{"formula": "Zr-substituted rutile TiO2 (1 Zr_Ti per 8-f.u. cell)", "case": "(101) epilayer on IrO2 with no misfit relaxation, P-1 structure, axes of the rutile prototype, monodomain, 0 K, strain held constant", "xc": "DFT (PBEsol)", "remark": "the same calculation in r2SCAN+rVV10 missed its lab check; for one orientation of the dopants; undoped rutile TiO2 comes out much too soft", "permittivity between fields of ±1 MV/cm (normal to the film)": 312, "polarization induced by 1 MV/cm (normal to the film) [μC/cm²]": 27.57, "energy density stored at 1 MV/cm (normal to the film) [J/cm³]": 9.61}
{"formula": "Pb-doped, O-deficient anatase TiO2 (1 Pb_Ti + 1 V_O in 16 f.u.)", "case": "lowest arrangement found, stress-free, space group Pm, the ideal anatase cell's axes a ≤ b, single domain at 0 K and fixed strain", "xc": "DFT-LDA", "remark": "the same calculation in r2SCAN+rVV10 missed its lab check", "permittivity between fields of ±1 MV/cm (along b)": 61.7, "polarization induced by 1 MV/cm (along b) [μC/cm²]": 5.37, "energy density stored at 1 MV/cm (along b) [J/cm³]": 2.54}
{"formula": "rutile TiO2 with 1 Al for Ti and 1 Ta for Ti in 8 formula units", "case": "lowest arrangement found, (001) film at +2% biaxial strain, space group Cm, the ideal rutile cell's axes a ≤ b, single domain at 0 K and fixed strain", "xc": "DFT-LDA", "remark": "the same calculation in r2SCAN+rVV10 missed its lab check; the cell is polar, so this may be a frozen ferroelectric's response; undoped rutile TiO2 comes out much too soft", "permittivity between fields of ±1 MV/cm (normal to the film)": 98.8, "polarization induced by 1 MV/cm (normal to the film, in the stiffer sense) [μC/cm²]": 8.57, "energy density stored at 1 MV/cm (normal to the film, in the stiffer sense) [J/cm³]": 4.24}
{"formula": "perovskite-phase SrTiO3 with Cd occupying 1 of the Sr sites in 8 formula units", "case": "stress-free, space group C2, pseudocubic axes a ≤ b ≤ c, single domain at 0 K and fixed strain", "xc": "r²SCAN+rVV10 with PBEsol's Born charges and ε∞", "remark": "this method missed its lab check; functionals disagree on whether it's polar; the cell is polar, so this may be a frozen ferroelectric's response; omits the quantum motion that keeps real SrTiO3 non-polar", "permittivity between fields of ±1 MV/cm (along c)": 207, "polarization induced by 1 MV/cm (along c) [μC/cm²]": 18.21, "energy density stored at 1 MV/cm (along c) [J/cm³]": 6.04}
{"formula": "SrTiO3–SrZrO3 perovskite superlattice with (110) orientation", "case": "1 and 1 cation planes in turn, stress-free, space group P21, pseudocubic axes a ≤ b, single domain at 0 K and fixed strain", "xc": "DFT-LDA", "remark": "the same calculation in r2SCAN+rVV10 missed its lab check; the cell is polar, so this may be a frozen ferroelectric's response; omits the quantum motion that keeps real SrTiO3 non-polar", "permittivity between fields of ±1 MV/cm (normal to the layers)": 55.8, "polarization induced by 1 MV/cm (normal to the layers) [μC/cm²]": 4.85, "energy density stored at 1 MV/cm (normal to the layers) [J/cm³]": 2.44}
{"formula": "rutile TiO2 with 1 Mg for Ti and 2 interstitial H in 8 formula units", "case": "lowest arrangement found, stress-free, space group Cm, the ideal rutile cell's axes a ≤ b, single domain at 0 K and fixed strain", "xc": "DFT-LDA", "remark": "the same calculation in r2SCAN+rVV10 missed its lab check; undoped rutile TiO2 comes out much too soft", "permittivity between fields of ±1 MV/cm (along c)": 84.1, "polarization induced by 1 MV/cm (along c) [μC/cm²]": 7.36, "energy density stored at 1 MV/cm (along c) [J/cm³]": 3.66}
{"formula": "r-TiO2 (rutile phase)", "case": "(101) film strained 50% of the way to the lattice of RuO2, space group P21/c, the ideal rutile cell's axes, single domain at 0 K and fixed strain", "xc": "DFT (PBEsol)", "remark": "the same calculation in r2SCAN+rVV10 missed its lab check; undoped rutile TiO2 comes out much too soft", "permittivity between fields of ±1 MV/cm (normal to the film)": 340, "polarization induced by 1 MV/cm (normal to the film) [μC/cm²]": 30.01, "energy density stored at 1 MV/cm (normal to the film) [J/cm³]": 10.79}
{"formula": "Al-doped rutile TiO2 with 2 Al replacing Ti and 1 O vacancy per 16 formula units", "case": "lowest-energy configuration found, (110) film epitaxially strained to SnO2, space group P1, ideal rutile axes with a ≤ b, single domain at 0 K and constant strain", "xc": "DFT (PBEsol)", "remark": "the same calculation in r2SCAN+rVV10 missed its lab check; the rutile cell can't hold a distortion that may lower it; for one orientation of the dopants; the cell is polar, so this may be a frozen ferroelectric's response; undoped rutile TiO2 comes out much too soft", "permittivity between fields of ±1 MV/cm (normal to the film)": 37.4, "polarization induced by 1 MV/cm (normal to the film, in the stiffer sense) [μC/cm²]": 3.19, "energy density stored at 1 MV/cm (normal to the film, in the stiffer sense) [J/cm³]": 1.59}